Calculated properties

Crystal & Space group & System & Method & Remark & Result & measured \\
\hline
Al$_2$In$_2$AsSb$_3$ & Amm2 & - & DFT (LDA) & doubtful & polycrystalline shear modulus in the Voigt-Reuss-Hill approximation 24.81 GPa; Young's modulus (Voigt–Reuss–Hill average) 64.54 GPa; Poisson's ratio (Voigt–Reuss–Hill average) 0.300; H$_V$ (empirical estimate) 3.746 GPa; longitudinal acoustic velocity (polycrystalline average) 4.123 km s⁻¹; shear sound speed (polycrystalline) 2.201 km s⁻¹ & - \\
CdBe$_4$S$_3$Se$_2$ & Cm & neutral Be vacancy (V$_\text{Be}$) (site 2 of 4), 30-atom supercell, elemental reference states & MACE-MPA-0 (machine-learned potential) & - & defect formation energy 3.39 eV & - \\
InAlSb$_2$ (11$\bar{2}$0) surface & R3m & 9.1 Å thick & DFT-PBE & - & mean nearest-neighbor separation 2.732 Å; extent of the slab's atomic coordinates along the surface normal 7.737 Å; smallest interatomic separation 2.682 Å & - \\
WZ InP (10$\bar{1}$0) surface & - & 7.1 Å thick & DFT (LDA) & - & EA 4.19 eV & InP (F-43m): electron affinity 4.4 eV (300 K) \\